Relaxed structures from a DFT study of Zn on Ga's site at the Ga core of the Lomer edge dislocation in GaP (F-43m)

They can include metastable forms and reference structures, such as a clean host or a free molecule. Learned potentials proposed many of the starting structures, and made any amorphous part.

The defect in the dipole's cell (Ga279P280Zn, charge +1), relaxed in r2SCAN:
560
Lattice="19.1433 -19.3605 -1.9294 19.1434 19.3605 1.9258 0 0 15.4207" pbc="T T T"
Ga 19.171 -17.302 -0.003
P 17.368 -15.867 -0.004
P 21.185 -15.919 -0.004
Ga 19.663 -11.771 -0.005
Ga 23.497 -11.806 -0.004
Ga 15.918 -11.67 -0.004
Ga 12.154 -11.506 -0.002
P 25.494 -10.458 -0.004
P 21.597 -10.388 -0.005
P 10.215 -10.251 -0.001
P 14.085 -10.259 -0.004
P 17.826 -10.334 -0.006
Ga 8.29 -6.412 0.002
Ga 12.127 -6.415 -0.002
Ga 15.884 -6.308 -0.007
Ga 19.604 -6.218 -0.003
Ga 23.456 -6.211 -0.001
Ga 27.38 -6.127 -0.003
Ga 31.323 -6.129 -0.002
P 10.216 -5.161 -0.002
P 6.456 -5.025 0.003
P 13.966 -5.018 -0.008
P 17.665 -4.836 -0.006
P 21.481 -4.83 -0.001
P 25.358 -4.771 -0.004
P 33.348 -4.774 -0.002
P 29.353 -4.658 -0.003
Ga 8.988 -1.188 -0.003
Ga 11.411 -1.188 -0.006
Ga 5.318 -0.789 0
Ga 15.092 -0.783 -0.008
Ga 1.466 -0.715 0
Ga 18.96 -0.743 -0.018
Ga 22.834 -0.675 -0.007
Ga 35.871 -0.671 -0.004
Ga 26.786 -0.578 -0.003
Ga 31.923 -0.577 -0.003
P 18.788 -18.647 1.925
Ga 21.399 -14.553 1.924
Ga 17.588 -14.508 1.924
P 23.409 -13.203 1.923
P 19.546 -13.139 1.923
P 15.841 -12.994 1.924
Ga 10.213 -8.962 1.927
Ga 14.079 -8.969 1.924
Ga 17.834 -8.996 1.922
Ga 21.606 -9 1.924
Ga 25.489 -9.028 1.925
P 8.279 -7.702 1.929
P 12.152 -7.703 1.925
P 15.955 -7.622 1.922
P 19.697 -7.59 1.923
P 23.537 -7.616 1.925
P 27.42 -7.564 1.925
Ga 10.2 -3.884 1.927
Ga 6.567 -3.715 1.931
Ga 13.84 -3.711 1.92
Ga 17.474 -3.482 1.92
Ga 21.293 -3.457 1.924
Ga 25.227 -3.375 1.924
Ga 33.479 -3.375 1.925
Ga 29.353 -3.227 1.925
P 8.449 -2.433 1.921
P 11.961 -2.429 1.917
P 4.912 -2.129 1.927
P 15.502 -2.121 1.922
P 19.293 -2.062 1.931
P 23.149 -2.033 1.925
P 35.557 -2.034 1.924
P 27.156 -1.929 1.925
P 31.552 -1.929 1.925
Ga 7.858 1.834 1.925
Ga 12.545 1.831 1.926
Ga 3.885 2.013 1.926
Ga 16.528 2.002 1.92
Ga 20.393 2.049 1.923
Ga 24.18 2.114 1.925
Ga 34.531 2.118 1.923
Ga 27.706 2.573 1.925
Ga 31.005 2.574 1.925
P 10.205 2.983 1.926
P 5.99 3.329 1.925
P 14.423 3.322 1.928
P 18.378 3.431 1.928
P 22.198 3.489 1.928
P 25.763 3.771 1.926
P 32.948 3.772 1.924
P 29.355 4.121 1.925
Ga 8.269 7.417 1.926
Ga 12.143 7.416 1.928
Ga 16.062 7.546 1.928
Ga 19.898 7.579 1.929
Ga 23.65 7.688 1.928
Ga 27.417 7.854 1.925
P 10.207 8.882 1.928
P 14.067 8.898 1.928
P 17.964 8.963 1.929
P 21.738 9.018 1.929
P 25.487 9.102 1.927
Ga 23.679 13.048 1.93
Ga 16.107 13.147 1.927
Ga 19.961 13.134 1.928
P 18.088 14.53 1.927
P 21.896 14.517 1.927
P 17.826 -10.335 3.85
Ga 15.882 -6.307 3.848
P 13.963 -5.018 3.849
Ga 8.988 -1.189 3.849
Ga 11.412 -1.191 3.846
Ga 19.171 -17.302 3.852
P 17.368 -15.867 3.852
P 21.185 -15.919 3.851
Ga 19.663 -11.772 3.851
Ga 23.497 -11.807 3.851
Ga 15.917 -11.671 3.851
Ga 12.153 -11.507 3.853
P 25.495 -10.46 3.852
P 21.598 -10.39 3.851
P 10.215 -10.251 3.855
P 14.084 -10.26 3.851
Ga 8.291 -6.414 3.857
Ga 12.127 -6.414 3.852
Ga 19.603 -6.222 3.851
Ga 23.457 -6.212 3.852
Ga 27.381 -6.128 3.853
Ga 31.324 -6.129 3.853
P 10.214 -5.163 3.852
P 6.458 -5.024 3.858
P 17.666 -4.837 3.851
P 21.478 -4.829 3.852
P 25.359 -4.772 3.853
P 33.348 -4.774 3.853
P 29.354 -4.659 3.853
Ga 5.318 -0.79 3.854
Ga 15.093 -0.788 3.851
Ga 1.466 -0.715 3.855
Ga 18.953 -0.719 3.853
Ga 22.838 -0.674 3.854
Ga 35.871 -0.671 3.852
Ga 26.787 -0.578 3.853
Ga 31.923 -0.577 3.852
P 7.421 0.514 3.852
P 12.99 0.51 3.854
P 3.516 0.667 3.854
P 16.902 0.666 3.856
P 20.778 0.712 3.855
P 24.662 0.785 3.854
P 34.047 0.786 3.851
P 28.235 1.294 3.853
P 30.475 1.295 3.853
Ga 10.206 4.453 3.854
Ga 6.153 4.714 3.853
Ga 14.258 4.706 3.856
Ga 18.158 4.796 3.857
Ga 21.977 4.845 3.856
Ga 25.664 5.091 3.854
Ga 33.048 5.093 3.851
Ga 29.357 5.367 3.852
P 8.248 5.968 3.853
P 12.166 5.967 3.855
P 16.151 6.148 3.857
P 20.016 6.212 3.858
P 23.726 6.364 3.856
P 27.424 6.574 3.853
P 31.289 6.574 3.851
Ga 10.208 10.327 3.854
Ga 14.073 10.331 3.855
Ga 17.956 10.354 3.856
Ga 21.729 10.358 3.858
Ga 25.488 10.393 3.856
P 16.028 11.743 3.855
P 23.61 11.733 3.858
P 12.143 11.794 3.855
P 19.866 11.764 3.856
Ga 18.27 15.905 3.854
Ga 22.087 15.875 3.854
P 20.271 17.295 3.854
P 18.788 -18.647 5.78
Ga 21.399 -14.553 5.779
Ga 17.588 -14.508 5.779
P 23.408 -13.203 5.779
P 19.546 -13.139 5.779
P 15.841 -12.993 5.78
Ga 10.213 -8.962 5.782
Ga 14.079 -8.969 5.778
Ga 17.834 -8.996 5.777
Ga 21.606 -9 5.778
Ga 25.489 -9.028 5.779
P 8.279 -7.703 5.784
P 12.152 -7.702 5.78
P 15.954 -7.623 5.775
P 19.697 -7.59 5.779
P 23.537 -7.616 5.779
P 27.42 -7.565 5.78
Ga 10.202 -3.886 5.779
Ga 6.567 -3.714 5.787
Ga 13.842 -3.71 5.777
Ga 17.474 -3.482 5.78
Ga 21.292 -3.457 5.78
Ga 25.226 -3.375 5.781
Ga 33.479 -3.375 5.78
Ga 29.353 -3.227 5.781
P 8.451 -2.433 5.774
P 11.96 -2.429 5.774
P 4.912 -2.128 5.782
P 15.502 -2.121 5.782
P 19.293 -2.062 5.776
P 23.149 -2.033 5.782
P 35.558 -2.034 5.78
P 27.156 -1.929 5.781
P 31.552 -1.929 5.78
Ga 7.859 1.833 5.78
Ga 12.544 1.831 5.781
Ga 3.886 2.013 5.782
Ga 16.528 2.002 5.791
Ga 20.393 2.048 5.788
Ga 24.18 2.114 5.784
Ga 34.531 2.119 5.779
Ga 27.706 2.573 5.781
Ga 31.005 2.574 5.78
P 10.205 2.984 5.781
P 5.991 3.329 5.78
P 14.423 3.321 5.786
P 18.378 3.431 5.787
P 22.198 3.488 5.785
P 25.763 3.771 5.782
P 32.948 3.772 5.779
P 29.355 4.122 5.78
Ga 8.27 7.415 5.781
Ga 12.144 7.416 5.781
Ga 16.062 7.545 5.785
Ga 19.898 7.579 5.787
Ga 23.65 7.687 5.783
Ga 27.417 7.854 5.781
P 10.208 8.881 5.781
P 14.067 8.898 5.783
P 17.964 8.963 5.784
P 21.737 9.018 5.786
P 25.486 9.101 5.783
Ga 23.68 13.049 5.786
Ga 16.107 13.147 5.783
Ga 19.961 13.134 5.783
P 18.088 14.53 5.782
P 21.897 14.517 5.782
Ga 19.171 -17.302 7.708
P 17.368 -15.867 7.707
P 21.185 -15.919 7.707
Ga 19.663 -11.771 7.706
Ga 23.496 -11.806 7.706
Ga 15.917 -11.67 7.707
Ga 12.154 -11.506 7.709
P 25.494 -10.458 7.708
P 21.597 -10.388 7.707
P 10.215 -10.251 7.71
P 14.085 -10.259 7.707
P 17.826 -10.334 7.706
Ga 8.291 -6.413 7.711
Ga 12.128 -6.414 7.707
Ga 15.883 -6.308 7.702
Ga 19.603 -6.218 7.705
Ga 23.455 -6.211 7.705
Ga 27.38 -6.127 7.708
Ga 31.323 -6.129 7.708
P 10.215 -5.162 7.707
P 6.458 -5.023 7.712
P 13.965 -5.017 7.705
P 17.664 -4.837 7.707
P 21.48 -4.83 7.706
P 25.358 -4.771 7.709
P 33.348 -4.774 7.708
P 29.353 -4.658 7.708
Ga 8.985 -1.194 7.705
Ga 11.415 -1.195 7.703
Ga 5.317 -0.79 7.71
Ga 15.092 -0.783 7.711
Ga 1.466 -0.715 7.71
Ga 18.959 -0.744 7.725
Ga 22.834 -0.675 7.714
Ga 35.871 -0.671 7.707
Ga 26.786 -0.578 7.71
Ga 31.923 -0.577 7.708
P 7.422 0.513 7.707
P 12.985 0.514 7.711
P 3.516 0.667 7.71
P 16.906 0.666 7.722
P 20.775 0.708 7.713
P 24.661 0.784 7.711
P 34.047 0.786 7.706
P 28.235 1.294 7.708
P 30.475 1.295 7.708
Ga 10.203 4.456 7.708
Ga 6.153 4.714 7.708
Ga 14.251 4.712 7.71
Ga 18.158 4.791 7.72
Ga 21.976 4.845 7.714
Ga 25.664 5.09 7.71
Ga 33.048 5.093 7.707
Ga 29.356 5.366 7.708
P 8.247 5.969 7.709
P 12.162 5.971 7.708
P 16.15 6.146 7.713
P 20.015 6.21 7.714
P 23.726 6.364 7.712
P 27.423 6.574 7.709
P 31.289 6.574 7.707
Ga 10.208 10.326 7.709
Ga 14.073 10.331 7.71
Ga 17.957 10.354 7.712
Ga 21.73 10.359 7.713
Ga 25.488 10.393 7.711
P 16.028 11.742 7.711
P 23.61 11.733 7.712
P 12.142 11.794 7.71
P 19.866 11.764 7.711
Ga 18.271 15.906 7.71
Ga 22.087 15.875 7.71
P 20.271 17.295 7.709
P 18.788 -18.647 9.636
Ga 21.399 -14.552 9.634
Ga 17.588 -14.508 9.635
P 23.408 -13.202 9.634
P 19.546 -13.138 9.634
P 15.841 -12.993 9.635
Ga 10.213 -8.962 9.637
Ga 14.081 -8.967 9.635
Ga 17.836 -8.994 9.632
Ga 21.605 -8.996 9.634
Ga 25.486 -9.024 9.635
Ga 29.35 -9.034 9.636
P 8.28 -7.7 9.639
P 12.153 -7.702 9.635
P 15.956 -7.62 9.632
P 19.697 -7.585 9.635
P 23.534 -7.611 9.636
P 27.419 -7.564 9.636
Ga 10.205 -3.887 9.634
Ga 6.565 -3.714 9.641
Ga 13.845 -3.71 9.632
Ga 17.49 -3.463 9.63
Ga 21.265 -3.442 9.623
Ga 25.217 -3.37 9.636
Ga 33.479 -3.375 9.636
Ga 29.35 -3.226 9.636
P 8.452 -2.436 9.63
P 11.964 -2.426 9.633
P 4.912 -2.128 9.638
P 15.503 -2.112 9.642
P 23.141 -2.033 9.641
P 35.557 -2.034 9.635
P 27.154 -1.93 9.636
P 31.551 -1.929 9.635
Ga 7.858 1.833 9.635
Ga 12.532 1.838 9.636
Ga 3.885 2.013 9.637
Ga 24.178 2.113 9.641
Ga 34.531 2.118 9.634
Ga 27.705 2.572 9.637
Ga 31.006 2.575 9.636
P 10.2 2.988 9.636
P 5.991 3.329 9.636
P 14.409 3.33 9.636
P 18.375 3.421 9.643
P 22.195 3.485 9.638
P 25.762 3.769 9.637
P 32.948 3.772 9.634
P 29.355 4.121 9.636
Ga 8.269 7.417 9.637
Ga 12.143 7.416 9.637
Ga 16.061 7.545 9.64
Ga 19.899 7.578 9.642
Ga 23.65 7.687 9.639
Ga 27.417 7.854 9.637
P 10.207 8.882 9.637
P 14.066 8.898 9.638
P 17.964 8.962 9.64
P 21.738 9.018 9.64
P 25.486 9.101 9.639
Ga 23.68 13.05 9.64
Ga 16.107 13.147 9.638
Ga 19.961 13.134 9.638
P 18.088 14.53 9.637
P 21.897 14.518 9.638
P 19.302 -2.05 9.65
Ga 16.503 2.007 9.658
Ga 20.394 2.029 9.661
Ga 19.171 -17.302 11.563
P 17.368 -15.867 11.562
P 21.185 -15.919 11.562
Ga 19.663 -11.77 11.561
Ga 23.496 -11.805 11.562
Ga 15.918 -11.67 11.562
Ga 12.154 -11.506 11.564
P 25.494 -10.457 11.562
P 21.597 -10.387 11.561
P 10.215 -10.251 11.565
P 14.085 -10.259 11.562
P 17.826 -10.333 11.56
Ga 8.291 -6.41 11.566
Ga 12.129 -6.415 11.563
Ga 15.89 -6.303 11.558
Ga 19.604 -6.211 11.561
Ga 23.445 -6.201 11.562
Ga 27.377 -6.125 11.563
Ga 31.322 -6.129 11.563
P 10.218 -5.159 11.564
P 6.457 -5.023 11.568
P 13.968 -5.017 11.559
P 17.668 -4.825 11.561
P 21.472 -4.813 11.563
P 25.356 -4.769 11.563
P 33.347 -4.774 11.563
P 29.352 -4.658 11.563
Ga 8.98 -1.198 11.564
Ga 11.41 -1.197 11.56
Ga 5.317 -0.79 11.566
Ga 15.083 -0.759 11.562
Ga 1.466 -0.715 11.566
Zn 18.904 -0.706 11.562
Ga 22.812 -0.657 11.564
Ga 35.872 -0.671 11.562
Ga 26.784 -0.577 11.564
Ga 31.923 -0.577 11.563
P 7.423 0.513 11.562
P 12.967 0.521 11.565
P 3.516 0.667 11.565
P 16.892 0.685 11.567
P 20.769 0.689 11.567
P 24.663 0.778 11.565
P 34.048 0.786 11.562
P 28.236 1.292 11.563
P 30.477 1.295 11.563
Ga 10.203 4.456 11.565
Ga 6.152 4.715 11.563
Ga 14.25 4.711 11.566
Ga 18.157 4.789 11.568
Ga 21.975 4.84 11.567
Ga 25.663 5.09 11.565
Ga 33.049 5.093 11.562
Ga 29.356 5.366 11.563
P 8.246 5.97 11.564
P 12.161 5.971 11.565
P 16.15 6.146 11.567
P 20.015 6.209 11.568
P 23.725 6.362 11.566
P 27.423 6.573 11.564
P 31.289 6.574 11.562
Ga 14.073 10.331 11.566
Ga 17.956 10.354 11.567
Ga 21.73 10.359 11.567
Ga 25.489 10.395 11.566
P 16.028 11.742 11.566
P 23.61 11.734 11.567
P 12.142 11.794 11.565
P 19.866 11.764 11.566
Ga 18.27 15.906 11.565
Ga 22.086 15.875 11.565
P 20.271 17.295 11.564
P 18.788 -18.647 13.491
Ga 21.399 -14.552 13.489
Ga 17.589 -14.508 13.49
P 23.408 -13.202 13.489
P 19.546 -13.138 13.489
P 15.841 -12.993 13.49
Ga 10.213 -8.962 13.492
Ga 14.082 -8.967 13.489
Ga 17.836 -8.994 13.487
Ga 21.605 -8.996 13.489
Ga 25.486 -9.024 13.489
Ga 29.35 -9.034 13.491
P 8.281 -7.7 13.494
P 12.154 -7.702 13.49
P 15.957 -7.62 13.486
P 19.697 -7.586 13.488
P 23.534 -7.611 13.488
P 27.419 -7.564 13.49
Ga 10.203 -3.885 13.493
Ga 6.566 -3.716 13.498
Ga 13.843 -3.711 13.485
Ga 17.489 -3.462 13.489
Ga 21.265 -3.442 13.502
Ga 25.217 -3.37 13.49
Ga 33.479 -3.375 13.491
Ga 29.35 -3.226 13.491
P 8.449 -2.436 13.492
P 11.966 -2.425 13.487
P 4.912 -2.129 13.493
P 15.502 -2.113 13.484
P 19.303 -2.049 13.478
P 23.142 -2.033 13.487
P 35.557 -2.034 13.49
P 27.154 -1.93 13.49
P 31.551 -1.929 13.49
Ga 7.858 1.834 13.491
Ga 12.534 1.839 13.492
Ga 3.885 2.014 13.492
Ga 16.504 2.008 13.474
Ga 20.396 2.031 13.47
Ga 24.178 2.113 13.488
Ga 34.531 2.118 13.489
Ga 27.705 2.572 13.49
Ga 31.006 2.575 13.491
P 10.2 2.987 13.493
P 5.99 3.329 13.49
P 14.41 3.331 13.499
P 18.376 3.422 13.494
P 22.195 3.486 13.497
P 25.762 3.769 13.492
P 32.948 3.772 13.49
P 29.355 4.121 13.491
Ga 8.268 7.417 13.492
Ga 12.143 7.416 13.493
Ga 16.061 7.545 13.493
Ga 19.899 7.578 13.494
Ga 23.65 7.687 13.493
Ga 27.417 7.854 13.491
P 10.207 8.882 13.493
P 14.066 8.898 13.493
P 17.964 8.962 13.494
P 21.738 9.018 13.494
P 25.486 9.102 13.493
Ga 23.68 13.049 13.495
Ga 16.107 13.147 13.493
Ga 19.961 13.134 13.493
P 18.088 14.53 13.492
P 21.896 14.517 13.493
P 7.421 0.514 15.417
P 12.987 0.515 15.418
P 3.516 0.667 15.42
P 16.907 0.666 15.412
P 20.775 0.708 15.419
P 24.661 0.784 15.419
P 34.047 0.786 15.417
P 28.235 1.293 15.418
P 30.475 1.295 15.418
Ga 10.204 4.456 15.421
Ga 6.152 4.715 15.418
Ga 14.252 4.713 15.423
Ga 18.159 4.792 15.416
Ga 21.977 4.846 15.42
Ga 25.664 5.09 15.419
Ga 33.049 5.093 15.417
Ga 29.357 5.367 15.418
P 8.247 5.97 15.42
P 12.162 5.971 15.423
P 16.151 6.147 15.422
P 20.016 6.211 15.422
P 23.727 6.365 15.421
P 27.424 6.574 15.419
P 31.289 6.574 15.417
Ga 14.073 10.331 15.421
Ga 17.956 10.354 15.421
Ga 21.73 10.358 15.422
Ga 25.488 10.395 15.42
P 16.028 11.742 15.421
P 23.61 11.734 15.422
P 12.142 11.794 15.42
P 19.866 11.764 15.421
Ga 18.27 15.905 15.42
Ga 22.086 15.875 15.42
P 20.271 17.295 15.419
